Relaxed structures from a DFT study of interstitial Na at the threading edge (a-type) dislocation in AlN (P63mc)

They can include metastable forms and reference structures, such as a clean host or a free molecule. Learned potentials proposed many of the starting structures, and made any amorphous part.

The defect in the dipole's cell (Al340N340Na, charge +1), relaxed in r2SCAN:
681
Lattice="26.4386 0 -0.0002 1.6211 26.9622 -0.0001 0 0 9.9566" pbc="T T T"
Al 23.264 19.103 0.042
Al 17.966 19.256 0.003
Al 26.287 19.38 0.005
Al 24.813 22.205 0.036
Na 22.443 22.082 0.94
N 8.951 9.05 1.822
N 20.691 18.869 1.847
N 24.51 22.053 1.792
N 18.971 0.147 1.898
N 22.243 0.172 1.896
N 15.664 0.296 1.899
N 25.588 0.351 1.893
N 2.458 0.499 1.893
N 12.336 0.516 1.898
N 5.76 0.639 1.896
N 9.04 0.661 1.898
N 20.601 2.811 1.891
N 17.365 2.857 1.894
N 23.85 2.86 1.893
N 0.711 3.006 1.893
N 14.077 3.017 1.896
N 4.025 3.17 1.895
N 7.378 3.338 1.9
N 10.726 3.257 1.897
N 19.028 5.489 1.889
N 22.209 5.483 1.889
N 15.831 5.583 1.894
N 25.408 5.561 1.892
N 2.211 5.718 1.897
N 12.565 5.788 1.9
N 5.516 5.943 1.907
N 9.024 6.223 1.926
N 17.602 8.232 1.881
N 20.654 8.167 1.882
N 23.721 8.204 1.883
N 26.769 8.336 1.883
N 14.605 8.4 1.879
N 3.315 8.548 1.878
N 11.714 8.675 1.858
N 6.166 8.833 1.853
N 19.175 10.898 1.876
N 22.166 10.877 1.877
N 25.146 10.992 1.879
N 16.228 11.065 1.877
N 1.639 11.215 1.88
N 13.328 11.313 1.872
N 4.546 11.445 1.87
N 7.46 11.642 1.856
N 10.449 11.592 1.857
N 20.662 13.55 1.869
N 23.621 13.625 1.873
N 17.74 13.718 1.875
N 26.515 13.899 1.883
N 14.846 13.978 1.878
N 3.006 14.097 1.876
N 11.933 14.208 1.87
N 5.949 14.267 1.869
N 8.949 14.308 1.867
N 22.113 16.172 1.851
N 19.222 16.331 1.87
N 16.36 16.646 1.882
N 24.951 16.59 1.892
N 1.463 16.762 1.881
N 4.428 16.915 1.876
N 13.434 16.858 1.877
N 7.436 16.992 1.874
N 10.451 16.975 1.874
N 17.951 19.295 1.885
N 23.251 19.253 1.91
N 26.274 19.412 1.884
N 15.019 19.506 1.88
N 2.844 19.552 1.88
N 12.013 19.631 1.88
N 5.895 19.652 1.88
N 8.961 19.68 1.88
N 20.279 21.745 1.896
N 16.955 22.055 1.897
N 27.56 22.138 1.887
N 13.752 22.233 1.892
N 4.269 22.265 1.887
N 7.425 22.333 1.887
N 10.583 22.325 1.888
N 22.257 24.368 1.882
N 18.861 24.526 1.907
N 25.688 24.688 1.896
N 2.529 24.809 1.891
N 15.525 24.765 1.898
N 5.786 24.933 1.892
N 12.254 24.928 1.895
N 9.021 24.984 1.893
Al 18.976 1.973 2.471
Al 22.228 1.993 2.471
Al 15.691 2.108 2.473
Al 25.536 2.14 2.474
Al 2.403 2.29 2.474
Al 12.365 2.324 2.474
Al 5.728 2.445 2.474
Al 9.04 2.476 2.474
Al 20.614 4.615 2.474
Al 17.409 4.662 2.475
Al 23.823 4.663 2.475
Al 0.626 4.795 2.477
Al 14.161 4.814 2.477
Al 3.907 4.957 2.479
Al 10.834 5.045 2.5
Al 7.293 5.139 2.492
Al 19.105 7.286 2.479
Al 22.196 7.28 2.478
Al 16.041 7.379 2.48
Al 25.287 7.358 2.48
Al 1.907 7.505 2.483
Al 13.038 7.562 2.482
Al 4.878 7.698 2.484
Al 10.174 7.87 2.481
Al 7.65 7.997 2.508
Al 17.653 10.022 2.48
Al 20.664 9.955 2.48
Al 23.687 9.994 2.481
Al 26.679 10.131 2.481
Al 14.697 10.198 2.477
Al 3.176 10.343 2.478
Al 11.795 10.462 2.471
Al 6.069 10.593 2.476
Al 8.941 10.752 2.472
Al 22.16 12.65 2.48
Al 19.16 12.671 2.48
Al 25.139 12.774 2.482
Al 16.219 12.854 2.478
Al 1.608 13.014 2.478
Al 13.319 13.106 2.474
Al 4.529 13.223 2.477
Al 10.417 13.345 2.476
Al 7.458 13.389 2.477
Al 20.63 15.297 2.484
Al 23.634 15.385 2.486
Al 17.707 15.492 2.481
Al 26.492 15.702 2.481
Al 14.829 15.772 2.478
Al 2.992 15.882 2.478
Al 5.952 16.037 2.477
Al 11.911 15.982 2.477
Al 8.94 16.075 2.477
Al 22.101 17.872 2.471
Al 19.214 18.081 2.488
Al 16.41 18.44 2.482
Al 24.831 18.415 2.487
Al 1.385 18.547 2.478
Al 13.477 18.642 2.478
Al 4.398 18.695 2.475
Al 7.436 18.77 2.475
Al 10.473 18.754 2.476
Al 18.449 21.029 2.478
Al 26.012 21.183 2.458
Al 2.734 21.332 2.474
Al 15.282 21.276 2.473
Al 5.866 21.435 2.473
Al 12.135 21.412 2.473
Al 8.999 21.463 2.473
Al 20.464 23.589 2.488
Al 24.105 23.733 2.47
Al 17.117 23.842 2.475
Al 27.378 23.921 2.466
Al 13.844 24.022 2.473
Al 4.193 24.051 2.471
Al 7.415 24.123 2.472
Al 10.621 24.115 2.473
Al 22.231 26.241 2.467
Al 18.904 26.351 2.473
Al 25.588 26.461 2.476
Al 2.464 26.596 2.473
Al 15.572 26.566 2.473
Al 5.759 26.727 2.472
Al 12.279 26.729 2.472
Al 9.024 26.784 2.472
Al 21.469 20.341 2.588
N 10.211 7.801 4.341
N 7.63 7.871 4.347
N 8.935 10.72 4.33
N 22.105 17.851 4.333
N 18.976 1.987 4.383
N 22.232 2.006 4.381
N 15.69 2.128 4.385
N 25.531 2.159 4.381
N 2.399 2.314 4.383
N 12.359 2.348 4.388
N 5.727 2.466 4.389
N 9.037 2.497 4.389
N 20.617 4.624 4.378
N 17.413 4.672 4.38
N 23.822 4.675 4.378
N 0.619 4.81 4.379
N 14.165 4.831 4.383
N 3.897 4.975 4.385
N 10.811 5.083 4.388
N 7.289 5.158 4.394
N 19.11 7.284 4.371
N 22.196 7.281 4.371
N 16.054 7.371 4.368
N 25.281 7.356 4.371
N 1.888 7.494 4.368
N 13.066 7.54 4.361
N 4.842 7.667 4.362
N 20.662 9.948 4.367
N 17.648 10.01 4.366
N 23.689 9.986 4.368
N 26.684 10.116 4.368
N 14.691 10.179 4.365
N 3.178 10.322 4.366
N 11.788 10.435 4.356
N 6.071 10.559 4.352
N 22.162 12.641 4.365
N 19.149 12.659 4.364
N 16.205 12.837 4.366
N 25.153 12.756 4.367
N 1.619 12.993 4.369
N 13.302 13.084 4.363
N 4.539 13.203 4.362
N 10.404 13.324 4.352
N 7.46 13.369 4.351
N 20.626 15.285 4.357
N 23.649 15.364 4.363
N 17.7 15.483 4.365
N 26.502 15.679 4.372
N 14.819 15.752 4.368
N 2.999 15.868 4.368
N 5.956 16.025 4.362
N 11.902 15.967 4.362
N 8.937 16.064 4.36
N 19.244 18.088 4.356
N 16.426 18.423 4.37
N 24.841 18.375 4.38
N 1.377 18.541 4.372
N 13.484 18.631 4.37
N 4.394 18.691 4.37
N 10.475 18.749 4.368
N 7.435 18.768 4.368
N 21.62 20.509 4.442
N 18.502 21.046 4.402
N 25.992 21.182 4.369
N 2.713 21.339 4.378
N 15.305 21.281 4.386
N 5.858 21.442 4.376
N 12.144 21.417 4.379
N 9 21.47 4.376
N 20.508 23.597 4.408
N 24.024 23.737 4.379
N 17.133 23.861 4.392
N 27.351 23.937 4.384
N 13.851 24.038 4.386
N 4.181 24.067 4.382
N 7.412 24.138 4.381
N 10.623 24.129 4.382
N 22.23 26.254 4.389
N 18.906 26.368 4.39
N 25.574 26.47 4.385
N 2.456 26.617 4.384
N 15.572 26.59 4.388
N 5.756 26.749 4.384
N 12.277 26.749 4.386
N 9.023 26.803 4.385
Al 12.568 5.798 4.94
Al 5.496 5.95 4.934
Al 8.992 6.288 4.867
Al 8.946 8.992 4.943
Al 18.96 0.183 4.956
Al 22.246 0.21 4.957
Al 15.652 0.33 4.962
Al 25.591 0.38 4.964
Al 2.46 0.528 4.963
Al 12.328 0.544 4.961
Al 5.761 0.662 4.961
Al 9.037 0.682 4.96
Al 20.602 2.836 4.96
Al 17.36 2.883 4.959
Al 23.854 2.89 4.959
Al 0.71 3.033 4.96
Al 14.071 3.045 4.957
Al 4.023 3.196 4.958
Al 10.721 3.292 4.951
Al 7.376 3.358 4.953
Al 19.03 5.502 4.96
Al 22.209 5.498 4.96
Al 15.836 5.596 4.956
Al 25.405 5.577 4.958
Al 2.198 5.73 4.954
Al 17.603 8.227 4.965
Al 20.654 8.167 4.965
Al 23.721 8.203 4.965
Al 26.766 8.33 4.965
Al 14.608 8.386 4.964
Al 3.307 8.53 4.964
Al 11.713 8.645 4.954
Al 6.173 8.787 4.958
Al 19.168 10.886 4.97
Al 22.167 10.867 4.97
Al 16.216 11.047 4.967
Al 25.154 10.976 4.969
Al 1.649 11.192 4.965
Al 13.313 11.289 4.962
Al 4.557 11.419 4.964
Al 7.465 11.613 4.962
Al 10.432 11.561 4.96
Al 20.656 13.534 4.975
Al 23.632 13.604 4.975
Al 17.725 13.7 4.97
Al 26.532 13.87 4.967
Al 14.825 13.952 4.965
Al 3.02 14.073 4.967
Al 5.96 14.247 4.965
Al 11.914 14.184 4.964
Al 8.944 14.29 4.962
Al 22.116 16.156 4.977
Al 19.221 16.32 4.977
Al 24.965 16.542 4.974
Al 16.346 16.618 4.97
Al 1.472 16.74 4.971
Al 13.422 16.836 4.968
Al 4.437 16.899 4.968
Al 7.438 16.981 4.966
Al 10.446 16.961 4.966
Al 20.748 18.875 5.001
Al 23.249 19.11 5.022
Al 17.975 19.266 4.978
Al 26.262 19.386 4.98
Al 2.842 19.541 4.971
Al 15.032 19.487 4.974
Al 5.897 19.647 4.967
Al 12.018 19.622 4.969
Al 8.964 19.676 4.967
Al 20.265 21.771 4.994
Al 16.959 22.065 4.969
Al 13.755 22.241 4.967
Al 27.551 22.151 4.967
Al 4.265 22.273 4.966
Al 7.425 22.341 4.965
Al 10.585 22.332 4.966
Al 22.233 24.431 4.97
Al 18.852 24.562 4.972
Al 25.68 24.704 4.977
Al 2.528 24.833 4.968
Al 15.519 24.79 4.967
Al 12.252 24.946 4.964
Al 5.788 24.952 4.964
Al 9.021 25 4.963
Al 24.546 22.107 5.085
N 11.714 8.675 6.836
N 6.166 8.833 6.831
N 8.951 9.05 6.8
N 13.329 11.314 6.85
N 4.547 11.444 6.848
N 7.46 11.642 6.834
N 10.449 11.592 6.835
N 20.663 13.554 6.848
N 11.934 14.208 6.848
N 5.95 14.267 6.848
N 8.949 14.308 6.845
N 22.112 16.186 6.833
N 20.71 18.918 6.844
N 18.966 0.158 6.873
N 22.243 0.18 6.872
N 15.664 0.297 6.878
N 25.583 0.344 6.871
N 2.455 0.497 6.872
N 12.336 0.516 6.876
N 5.759 0.639 6.874
N 9.04 0.661 6.876
N 20.601 2.813 6.87
N 17.364 2.86 6.872
N 23.851 2.862 6.871
N 0.709 3.004 6.871
N 14.077 3.017 6.874
N 4.024 3.169 6.874
N 7.378 3.338 6.878
N 10.726 3.257 6.875
N 19.028 5.491 6.868
N 22.209 5.484 6.867
N 15.83 5.585 6.872
N 25.408 5.561 6.87
N 2.21 5.717 6.875
N 12.564 5.788 6.878
N 5.515 5.942 6.885
N 9.024 6.224 6.904
N 17.602 8.233 6.86
N 20.654 8.168 6.86
N 23.721 8.205 6.861
N 26.769 8.336 6.861
N 14.605 8.401 6.857
N 3.315 8.547 6.856
N 19.176 10.9 6.854
N 22.166 10.878 6.855
N 25.145 10.992 6.857
N 16.229 11.067 6.855
N 1.639 11.214 6.858
N 23.62 13.628 6.852
N 17.742 13.723 6.854
N 26.517 13.897 6.861
N 14.846 13.978 6.855
N 3.006 14.096 6.854
N 19.228 16.346 6.85
N 16.36 16.646 6.859
N 24.956 16.583 6.87
N 1.465 16.759 6.858
N 4.429 16.915 6.854
N 13.434 16.857 6.855
N 7.436 16.993 6.852
N 10.452 16.975 6.853
N 23.271 19.229 6.886
N 17.952 19.293 6.858
N 26.276 19.4 6.855
N 15.021 19.505 6.86
N 2.844 19.551 6.859
N 12.014 19.631 6.858
N 5.895 19.652 6.858
N 8.961 19.68 6.858
N 20.266 21.765 6.907
N 24.42 21.993 6.861
N 16.955 22.056 6.873
N 27.547 22.137 6.856
N 13.752 22.233 6.869
N 4.266 22.265 6.862
N 7.424 22.333 6.864
N 10.583 22.325 6.866
N 22.244 24.401 6.897
N 18.868 24.528 6.89
N 25.657 24.66 6.878
N 2.52 24.804 6.874
N 15.527 24.765 6.878
N 5.784 24.932 6.87
N 12.255 24.927 6.873
N 9.021 24.984 6.871
Al 18.973 1.979 7.447
Al 22.231 1.997 7.447
Al 11.795 10.462 7.449
Al 21.616 20.442 7.445
Al 18.458 21.029 7.429
Al 26.007 21.172 7.41
Al 2.728 21.334 7.44
Al 15.284 21.277 7.448
Al 5.864 21.435 7.449
Al 24.029 23.695 7.433
Al 27.359 23.914 7.439
Al 4.189 24.049 7.448
Al 7.414 24.122 7.45
Al 22.228 26.265 7.428
Al 18.906 26.352 7.448
Al 25.577 26.447 7.44
Al 2.46 26.593 7.449
Al 5.758 26.726 7.45
Al 15.691 2.109 7.451
Al 25.533 2.136 7.45
Al 2.402 2.289 7.452
Al 12.365 2.324 7.452
Al 5.728 2.444 7.452
Al 9.04 2.476 7.452
Al 20.614 4.617 7.452
Al 17.408 4.664 7.452
Al 23.823 4.664 7.453
Al 0.626 4.794 7.455
Al 14.161 4.815 7.455
Al 3.907 4.957 7.457
Al 10.834 5.045 7.478
Al 7.293 5.139 7.47
Al 19.105 7.287 7.457
Al 22.196 7.281 7.457
Al 16.041 7.38 7.458
Al 25.287 7.358 7.458
Al 1.907 7.505 7.461
Al 13.038 7.563 7.46
Al 4.878 7.698 7.463
Al 10.174 7.87 7.459
Al 7.65 7.996 7.486
Al 17.654 10.023 7.458
Al 20.664 9.956 7.458
Al 23.686 9.995 7.459
Al 26.679 10.132 7.459
Al 14.698 10.199 7.455
Al 3.177 10.342 7.456
Al 6.069 10.593 7.454
Al 8.941 10.752 7.45
Al 19.161 12.674 7.458
Al 22.159 12.652 7.459
Al 25.138 12.775 7.46
Al 16.221 12.857 7.456
Al 1.609 13.013 7.456
Al 13.319 13.106 7.452
Al 4.529 13.223 7.455
Al 10.417 13.345 7.454
Al 7.459 13.388 7.455
Al 20.633 15.304 7.461
Al 23.633 15.39 7.463
Al 17.713 15.5 7.459
Al 26.495 15.698 7.459
Al 14.831 15.772 7.456
Al 2.994 15.881 7.456
Al 5.953 16.037 7.455
Al 11.912 15.982 7.456
Al 8.94 16.075 7.455
Al 22.098 17.893 7.46
Al 19.233 18.104 7.465
Al 16.415 18.439 7.459
Al 24.839 18.404 7.462
Al 1.387 18.544 7.455
Al 13.479 18.642 7.456
Al 4.399 18.695 7.453
Al 7.436 18.771 7.453
Al 10.474 18.754 7.454
Al 12.135 21.412 7.45
Al 8.999 21.464 7.451
Al 20.502 23.584 7.45
Al 17.124 23.841 7.451
Al 13.845 24.022 7.451
Al 10.621 24.115 7.451
Al 15.573 26.566 7.451
Al 12.279 26.729 7.45
Al 9.024 26.784 7.45
N 19.11 7.286 9.349
N 22.196 7.283 9.349
N 16.053 7.372 9.347
N 25.281 7.357 9.349
N 1.889 7.495 9.346
N 13.066 7.54 9.34
N 4.842 7.668 9.341
N 10.211 7.801 9.319
N 7.631 7.871 9.325
N 20.663 9.949 9.346
N 17.648 10.01 9.344
N 23.689 9.986 9.346
N 26.684 10.116 9.346
N 14.691 10.179 9.343
N 3.178 10.322 9.344
N 11.788 10.435 9.334
N 6.071 10.558 9.33
N 8.935 10.72 9.308
N 22.162 12.642 9.343
N 19.15 12.66 9.342
N 16.205 12.838 9.344
N 25.154 12.756 9.345
N 1.62 12.992 9.347
N 13.302 13.084 9.341
N 4.54 13.202 9.34
N 10.404 13.324 9.33
N 7.461 13.368 9.329
N 20.627 15.287 9.334
N 23.651 15.366 9.34
N 17.701 15.485 9.343
N 14.818 15.751 9.346
N 3.003 15.865 9.346
N 5.959 16.023 9.34
N 11.901 15.966 9.34
N 8.937 16.063 9.338
N 22.114 17.854 9.321
N 19.244 18.092 9.333
N 16.42 18.419 9.349
N 13.481 18.63 9.348
N 4.403 18.687 9.347
N 10.475 18.748 9.346
N 7.438 18.767 9.346
N 26.113 21.158 9.313
N 2.75 21.335 9.348
N 18.972 1.998 9.361
N 22.233 2.021 9.359
N 15.689 2.13 9.363
N 25.533 2.167 9.357
N 2.399 2.315 9.361
N 12.359 2.349 9.367
N 5.727 2.467 9.367
N 9.037 2.498 9.367
N 20.616 4.629 9.356
N 17.412 4.676 9.358
N 23.823 4.68 9.356
N 0.62 4.813 9.357
N 14.164 4.832 9.361
N 3.898 4.976 9.363
N 10.811 5.083 9.366
N 7.289 5.158 9.372
N 26.504 15.678 9.352
N 24.856 18.38 9.362
N 1.392 18.532 9.352
N 21.593 20.533 9.362
N 18.45 21.034 9.362
N 15.294 21.281 9.363
N 5.869 21.442 9.353
N 12.142 21.417 9.357
N 9.002 21.47 9.354
N 20.515 23.592 9.39
N 24.03 23.756 9.357
N 17.133 23.86 9.371
N 27.346 23.932 9.368
N 13.85 24.038 9.364
N 4.184 24.068 9.36
N 7.413 24.138 9.359
N 10.623 24.13 9.36
N 22.229 26.307 9.355
N 18.908 26.373 9.369
N 25.577 26.497 9.353
N 2.456 26.62 9.361
N 15.572 26.591 9.366
N 5.757 26.75 9.362
N 12.277 26.75 9.364
N 9.023 26.804 9.363
Al 8.993 6.288 9.845
Al 18.952 0.202 9.938
Al 22.251 0.234 9.937
Al 15.651 0.332 9.939
Al 25.596 0.394 9.941
Al 2.462 0.531 9.941
Al 12.327 0.545 9.939
Al 5.761 0.662 9.939
Al 9.037 0.682 9.938
Al 20.601 2.842 9.937
Al 17.358 2.888 9.938
Al 23.857 2.897 9.937
Al 0.712 3.038 9.938
Al 14.07 3.046 9.936
Al 4.024 3.197 9.936
Al 10.721 3.292 9.929
Al 7.376 3.359 9.931
Al 19.03 5.505 9.938
Al 22.21 5.5 9.938
Al 15.835 5.598 9.934
Al 25.406 5.579 9.937
Al 2.199 5.731 9.932
Al 12.568 5.799 9.918
Al 5.496 5.951 9.912
Al 17.603 8.228 9.943
Al 20.654 8.168 9.943
Al 23.721 8.204 9.943
Al 26.767 8.33 9.943
Al 14.608 8.387 9.942
Al 3.307 8.53 9.942
Al 11.713 8.645 9.932
Al 6.174 8.787 9.936
Al 8.946 8.992 9.921
Al 19.168 10.887 9.948
Al 22.167 10.867 9.948
Al 16.216 11.047 9.944
Al 25.154 10.976 9.947
Al 1.649 11.192 9.944
Al 13.313 11.289 9.94
Al 4.558 11.418 9.943
Al 7.465 11.612 9.94
Al 10.432 11.561 9.938
Al 17.725 13.701 9.948
Al 26.532 13.87 9.946
Al 14.825 13.952 9.944
Al 3.022 14.072 9.945
Al 5.961 14.246 9.943
Al 11.914 14.184 9.942
Al 8.944 14.289 9.941
Al 16.345 16.616 9.948
Al 13.421 16.835 9.946
Al 4.44 16.897 9.946
Al 7.44 16.98 9.944
Al 10.446 16.96 9.944
Al 20.755 18.897 9.943
Al 2.855 19.538 9.948
Al 5.901 19.647 9.945
Al 12.017 19.622 9.947
Al 8.965 19.676 9.945
Al 20.144 21.741 9.877
Al 16.936 22.066 9.947
Al 27.62 22.146 9.95
Al 13.749 22.242 9.946
Al 4.284 22.274 9.946
Al 7.431 22.342 9.944
Al 10.585 22.333 9.944
Al 22.228 24.523 9.904
Al 18.851 24.566 9.944
Al 2.534 24.839 9.945
Al 15.518 24.792 9.943
Al 12.251 24.947 9.942
Al 5.79 24.954 9.942
Al 9.022 25.001 9.941
Al 20.656 13.535 9.952
Al 23.633 13.604 9.952
Al 22.118 16.154 9.953
Al 19.222 16.323 9.953
Al 24.968 16.542 9.952
Al 1.478 16.735 9.95
Al 15.027 19.486 9.951
Al 25.695 24.755 9.951
